First-principles data

GGA-PBEsol gives intermetallic Ti3Ag3Au (Cmmm) a density of 9.609 g/cm³, a mean distance to the nearest neighbour of 2.748 Å, a lattice constant a of 4.686 Å, a lattice constant b of 20.90 Å and a lattice constant c of 4.687 Å.
GGA-PBEsol predicts that MnAu5Sb (P4/mmm) has a density of 14.62 g/cm³, a mean distance to the nearest neighbour of 2.837 Å, a lattice constant a of 3.998 Å, a lattice constant c of 8.252 Å and a mean distance from the Au site to its first shell of neighbours of 2.849 Å.
GGA-PBEsol gives ordered RuRhCuAl0.5Ga0.5 (P4mm) a density of 10.17 g/cm³, a mean distance to the nearest neighbour of 2.540 Å, a lattice constant a of 2.950 Å, a lattice constant c of 11.85 Å and a mean distance from the Rh site to its 8 nearest neighbours of 2.557 Å.
r²SCAN predicts that In2BNP2 (Cm) has a density of 5.121 g/cm³, a mean distance to the nearest neighbour of 1.936 Å, a lattice constant a of 11.85 Å, a lattice constant b of 3.600 Å, a lattice constant c of 5.295 Å and a β of the conventional cell of 114.7 °.
r²SCAN predicts that BaPbRuGe2 (barium lead ruthenium germanide) (I4mm) has a density of 8.210 g/cm³, a mean distance to the nearest neighbour of 2.726 Å, a lattice constant a of 4.740 Å, a lattice constant c of 10.64 Å and a mean distance from the Ru site to its 5 nearest neighbours of 2.535 Å.
HSE predicts that CaAg2GeS2Se2 (Fmm2) has a density of 4.441 g/cm³, a mean distance to the nearest neighbour of 2.407 Å, a lattice constant a of 8.691 Å, a lattice constant b of 8.806 Å, a lattice constant c of 10.76 Å and a mean distance from the Ca site to its 4 nearest neighbours of 2.844 Å.
r²SCAN gives ordered InP0.25As0.25Sb0.5 (C2) a density of 5.423 g/cm³, a mean distance to the nearest neighbour of 2.676 Å, a lattice constant a of 8.884 Å, a lattice constant b of 25.09 Å, a lattice constant c of 6.282 Å and a β of the conventional cell of 135.0 °.
r²SCAN gives SnBeSi2As4 (I-4) a density of 4.494 g/cm³, a mean distance to the nearest neighbour of 2.370 Å, a lattice constant a of 5.747 Å, a lattice constant c of 10.82 Å and a mean distance from the Sn site to its 4 nearest neighbours of 2.727 Å.
GGA-PBEsol predicts that intermetallic Rh3Co (Pm-3m) (under uniaxial strain of +0.75% in the [110] direction) has a density of 11.79 g/cm³, a mean distance to the nearest neighbour of 2.631 Å, a shortest distance from Rh to its first shell of neighbours of 2.631 Å, a longest distance from Rh to its first shell of neighbours of 2.652 Å and a mean transverse strain of -0.187 %.
r²SCAN predicts that intermetallic Ag12In3Sn (Im-3m) has a density of 9.866 g/cm³, a mean distance to the nearest neighbour of 2.961 Å, a lattice constant a of 8.395 Å and a mean distance from the Sn site to its 12 nearest neighbours of 2.976 Å.
HSE gives MgSn5S6 (magnesium tin sulfide) (C2/m) a density of 4.696 g/cm³, a mean distance to the nearest neighbour of 2.688 Å, a lattice constant a of 7.103 Å, a lattice constant b of 12.04 Å, a lattice constant c of 7.077 Å and a β of the conventional cell of 108.8 °.
rev-vdW-DF2 gives Ag2AsF8 (C2/m) a density of 4.590 g/cm³, a mean distance to the nearest neighbour of 1.930 Å, a lattice constant a of 9.662 Å, a lattice constant b of 7.520 Å, a lattice constant c of 4.409 Å and a β of the conventional cell of 91.24 °.
r²SCAN predicts that Hf5Ti3Cr6 (Pm) has a density of 9.873 g/cm³, a mean distance to the nearest neighbour of 2.542 Å, a lattice constant a of 7.184 Å, a lattice constant b of 3.137 Å, a lattice constant c of 10.20 Å and a β of the conventional cell of 99.36 °.
r²SCAN gives W2Nb2C3 (C2/m) a density of 11.78 g/cm³, a mean distance to the nearest neighbour of 2.132 Å, a lattice constant a of 10.33 Å, a lattice constant b of 3.094 Å, a lattice constant c of 5.293 Å and a β of the conventional cell of 100.7 °.
HSE06+D3 predicts that As2OS2 (C2/m) has a density of 3.983 g/cm³, a mean distance to the nearest neighbour of 2.073 Å, a lattice constant a of 10.59 Å, a lattice constant b of 3.841 Å, a lattice constant c of 9.656 Å and a β of the conventional cell of 102.3 °.
r²SCAN+D3(BJ) predicts that CBrN (Imm2) has a density of 2.431 g/cm³, a mean distance to the nearest neighbour of 1.365 Å, a lattice constant a of 3.994 Å, a lattice constant b of 6.345 Å, a lattice constant c of 5.710 Å and a mean distance from the Br site to its first shell of neighbours of 1.781 Å. As measured, CBrN (Pmmn) has a density of 2.015 g/cm³ (293 K).
r²SCAN gives intermetallic Ti3Cu (Pm-3m) a density of 5.527 g/cm³, a mean distance to the nearest neighbour of 2.802 Å, a lattice constant a of 3.963 Å and a mean distance from the Ti site to its 12 nearest neighbours of 2.802 Å.
GGA-PBEsol predicts that Bi3O (bismuth oxide) (P63/mcm) has a density of 11.54 g/cm³, a mean distance to the nearest neighbour of 2.553 Å, a lattice constant a of 6.097 Å, a lattice constant c of 5.749 Å and a mean distance from the Bi site to its 2 nearest neighbours of 2.553 Å.
r²SCAN predicts that intermetallic FePd3Au (Cmcm) has a density of 12.65 g/cm³, a mean distance to the nearest neighbour of 2.723 Å, a lattice constant a of 3.988 Å, a lattice constant b of 19.02 Å, a lattice constant c of 3.957 Å and a mean distance from the Au site to its 12 nearest neighbours of 2.762 Å.
r²SCAN predicts that Cd3PbSe4 (Pm-3m) has a density of 7.248 g/cm³, a mean distance to the nearest neighbour of 2.910 Å, a lattice constant a of 5.820 Å and a mean distance from the Se site to its 6 nearest neighbours of 2.910 Å.
r²SCAN predicts that Ti2Au3 (Cmcm) has a density of 13.53 g/cm³, a mean distance to the nearest neighbour of 2.802 Å, a lattice constant a of 14.41 Å, a lattice constant b of 4.944 Å, a lattice constant c of 4.733 Å and a mean distance from the Au site to its 12 nearest neighbours of 2.883 Å.
HSE gives Pb4CdS5 (Immm) a density of 7.226 g/cm³, a mean distance to the nearest neighbour of 2.848 Å, a lattice constant a of 4.113 Å, a lattice constant b of 5.924 Å, a lattice constant c of 20.78 Å and a mean distance from the S site to its 6 nearest neighbours of 2.939 Å.
GGA-PBEsol gives L12 Pt3Co (under uniaxial strain of -1% in the [001] direction) a density of 19.12 g/cm³, a mean distance to the nearest neighbour of 2.699 Å, a shortest distance from Co to its first shell of neighbours of 2.699 Å, a longest distance from Co to its first shell of neighbours of 2.717 Å and a mean transverse strain of 0.375 %.
GGA-PBEsol predicts that Li2NiIn (F-43m) has a density of 5.430 g/cm³, a mean distance to the nearest neighbour of 2.650 Å, a lattice constant a of 6.120 Å and a mean distance from the Ni site to its 8 nearest neighbours of 2.650 Å.